Simulation summary

Q: What does ωB97M-V//r²SCAN+rVV10 give for the reaction Ni* + 2 Cl* + CO(g) → NiCl2(CO)(g) at the added Ni atom (originally bonded to 4 Cl) on NiCl$_{2}$(10$\bar{1}$4) with a single NiCl$_{2}$ unit added (1.44 nm² cell) (remark: not checked against measurements; another spin state is close in energy)?
A: The overall reaction energy per atom removed is 1.08 eV.

Task: estimate the ωB97M-V//r²SCAN+rVV10 result for the reaction Zr* + 4 Hhfac(g) → Zr vacancy holding 4 H + Zr(hfac)4(g) at a top Zr atom (originally bonded to 6 O) on clean monoclinic ZrO$_{2}$($\bar{1}$11) surface (1.33 nm² cell) (remark: r2SCAN+rVV10 missed its lab check on which materials etch).
Answer: overall reaction energy per atom removed -3.07 eV

Task: estimate the rev-vdW-DF2//r²SCAN+rVV10 result for the reaction Hf* + 4 F* + 2 HBr(g) → Hf vacancy + HfF2Br2(g) + 2 HF(g) at a top Hf atom (originally bonded to 6 F) on a-HfOF$_{2}$ (1.39 nm² cell) (remark: r2SCAN+rVV10 missed its lab check on which materials etch; one site of one small amorphous model).
Answer: overall reaction energy per atom removed 2.69 eV

Q: What does r²SCAN+rVV10 give for the etch reaction ZrF4(s) + 3 NH3(g) → ZrF(NH2)3(g) + 3 HF(g) of bulk solid phase of ZrF$_{4}$ (space group C2/c)?
A: The overall reaction energy per atom removed is 6.47 eV.